First-principles data

rhombohedral Li₄Ni₃GaGe₂ (No. 160) by DFT-r2SCAN -> magnetization M 0.00 μB per atom
orthorhombic SrCoIr (No. 74) by DFT-r2SCAN -> magnetization M 0.00 μB per atom
monoclinic NiPtAl₃ (No. 12) by DFT-r2SCAN -> magnetization M 0.00 μB per atom
monoclinic Na₂Mg₂Si₂O₇ (No. 5) by DFT-r2SCAN -> magnetization M 0.00 μB per atom
trigonal Tl₂Ag₃InTe₄ (No. 164) by r2SCAN+rVV10 -> magnetization M 0.00 μB per atom
tetragonal LaIr₂Be₂ (No. 139) by DFT-r2SCAN -> magnetization M 0.00 μB per atom
cubic Li₂ScPb (No. 225) by DFT-r2SCAN -> magnetization M 0.00 μB per atom
BeB5P3 (R3m) by DFT-PBE -> magnetization M 0.00 μB per atom